When ordered Mg0.5Cd0.5Se0.75Te0.25 (space group No. 8) is calculated with GGA-PBE (remark: without LO-TO splitting), the maximum zone-center phonon frequency (no LO-TO splitting) is 277 cm⁻¹.
We ran WC on ordered ZnS0.6Se0.2Te0.2 (space group No. 44) (-1% (001) biaxial strain) and found that its strain-induced change in total energy is 0.973 meV per atom and its mean in-plane stress σ∥ (positive = tensile) is -0.793 GPa.
When Zn3Ni9O16 (space group No. 5) is calculated with r2SCAN meta-GGA, the theoretical band gap on the k-point mesh, which may exceed the true gap (0 if below 0.1 eV) is 0.00 eV.
We ran GGA-PBEsol on MoReS2Te2 (space group Imm2) (-1.2% biaxial strain in the (001) plane) and found that its density of states N(E) averaged over approximately EF ± 0.4 eV is 0.395 states/eV per atom, its strain-induced change in total energy is 2.067 meV per atom and its mean in-plane stress σ∥ (positive = tensile) is -1.253 GPa.
We ran vdW-DF2 on cubic BaSnO3 (space group Pm-3m) (+0.5% uniaxial strain along [111]) and found that its strain-induced change in total energy is 0.232 meV per atom and its uniaxial stress (+ tensile, − compressive) is 0.918 GPa.
When BiAgF4 (space group No. 166) is calculated with DFT-LDA, the theoretical minimum direct band gap is 2.155 eV.
When ordered Ba0.5Sr0.5TiO3 (space group No. 123) (under uniaxial strain of -0.8% in the [001] direction) is calculated with GGA-PBE, the unit-cell parameter a is 3.992 angstrom, the lattice constant c is 7.900 angstrom, the D_calc is 5.497 g/cm³, the avg. NN distance rNN is 2.139 angstrom, the shortest center-to-vertex distance in the Ti coordination polyhedron is 1.936 angstrom and the longest Ti bond length in the first coordination shell is 2.014 angstrom.
We ran PBE+U on Gd3B2O6F3 (space group No. 15) and found that its largest local spin magnetic moment μ_spin is 6.840 μB.